Simulation summary

At the HSE06 level, RaPtCl6 in R-3m (-0.75% biaxial strain in the (0001) plane) shows a strong-absorption onset (α = 10 μm⁻¹) of 3.606 eV, a 589 nm reflectivity of 12.45 %, a 589 nm refractive index of 2.091, an imaginary refractive index (589 nm) of 0.000, a 193 nm refractive index of 1.658 and an imaginary refractive index (193 nm) of 0.693.

At the PBEsol level, orthorhombic CsPrCdSe3 in Cmcm shows a maximum distance from Se to its first-shell neighbors of 2.976 Å.

At the TASK level, hexagonal RbKNaSb in P63mc shows an electron effective mass m* of 0.27 mₑ.

At the TM level, rhombohedral Pb2Se3 in R-3c shows a density of states within about 0.2 eV of the Fermi energy of 0.839 states/eV per atom.

According to SevenNet-l3i5+D3(BJ) (machine-learned potential), LaGeO2Br in I4mm (remark: without LO-TO splitting) has a highest Γ-point phonon frequency of 428 cm^-1.

At the optPBE-vdW level, monoclinic Ce2CuAgO2S2 in P21/m (remark: doubtful: it includes the strain energy of another functional's geometry) shows a formation energy per atom of -2.06 eV atom⁻¹.

According to r2SCAN+rVV10, TiSi2-type titanium digermanide (uniaxially strained by +1% along [100]) has a density of states within about 0.2 eV of the Fermi energy of 0.327 states/eV per atom, an E_strain of 1.020 meV atom⁻¹ and a uniaxial tensile stress (negative in compression) of 2.145 GPa.

At the GW (G0W0 from HSE06) level, orthorhombic SrGe2Te3 in Immm shows a computed energy band gap of 0.99 eV.

At the r2SCAN level, orthorhombic GaTaO4 (gallium tantalate) in Cmmm shows a formation energy per atom of -2.66 eV atom⁻¹.

At the PBEsol level, Al6C3N2 in R-3m (+1% uniaxial strain along [1-100], other dimensions held) shows an E_strain of 0.990 meV atom⁻¹ and a uniaxial tensile stress (negative in compression) of 2.853 GPa.

At the PET-OMat-S (machine-learned potential) level, orthorhombic Mn2Hg5Ga in Pbam (remark: not the ground state) shows a formation energy per atom of 0.19 eV atom⁻¹.

At the rigid-ion Morse (force field) level, rock-salt CoO in Fm-3m (-1.6% biaxial strain in the (110) plane) (remark: not the ground state) shows an E_strain of 5.104 meV atom⁻¹ and a mean in-plane stress (negative in compression) of -5.461 GPa.

According to PBEsol, orthorhombic Hf3Pd4Si4 in Immm has a volume per atom of 15.6 Å³/atom.

According to HSE06, IrSn in R-3m has a density of states within about 0.4 eV of the Fermi energy of 0.382 states/eV per atom.

At the HSE06 level, monoclinic CoPtIr2Ge2Si6 in Pm (biaxial ε_∥ = -1%, (001) plane) shows a density of states within about 0.4 eV of the Fermi energy of 0.224 states/eV per atom, an E_strain of 1.481 meV atom⁻¹ and a mean in-plane stress (negative in compression) of -1.299 GPa.

At the HSE06 level, monoclinic Mo5Ru3Ni2 in Cm shows a density of states within about 0.2 eV of the Fermi energy of 0.648 states/eV per atom.